Calculated properties

According to HSE06, Pb$_{2}$Sr$_{2}$NaB$_{3}$N$_{6}$ in Fmmm (remark: doubtful: the cell and its end members may not have kept one structure) has an energy of mixing from NaSr4B3N6 and NaPb4B3N6 in the Im-3m structure of -9.314 meV/atom.